In2MnZr2Se6 (space group C2/m), (110) surface, 10.9 Å film; GGA-PBEsol; ionization energy 4.77 eV
Cs2Cu2SSe (space group Amm2), (010) surface, 5.4 Å film; r²SCAN; ionization energy 2.14 eV
ZnHfN2 (space group R-3m), (11-20) surface, 9.9 Å film; vdW-DF3-opt1; ionization energy 4.54 eV
trigonal Cu2CaSrAs2 (space group P-3m1), (11-20) slab, 4.2 Å thick layer; HSE; ionization energy 4.07 eV
rhombohedral HgCd2O3 (space group R-3m), (11-20) slab, 3.4 Å thick layer; GGA-PBEsol; ionization energy 5.56 eV
Sn4HfS9Se, neutral sulfur vacancy (VS) (site 2 of 9) in a sheet, 30-atom host supercell; N12-SX; ionization energy 5.83 eV
trigonal AlInBP3 (space group P3m1), (11-20) slab, 3.7 Å thick layer; r²SCAN; ionization energy 5.75 eV
Ti2ZrHfSe8, ultrathin sheet; SCAN; ionization energy 5.58 eV
monoclinic Al2In3P5 (space group Cm), (010) slab, 8.1 Å thick layer; GGA-PBEsol; ionization energy 5.48 eV
tetragonal TlS (space group I4/mcm), (100) surface, 7.7 Å film; GGA-PBEsol; ionization energy 5.73 eV
MgCdZn4O6 (space group C2/m), (100) surface, 19.5 Å film; r²SCAN; ionization energy 5.57 eV
NiSnO3 (space group R-3), (10-11) surface, 8.6 Å film; GGA-PBEsol; ionization energy 5.99 eV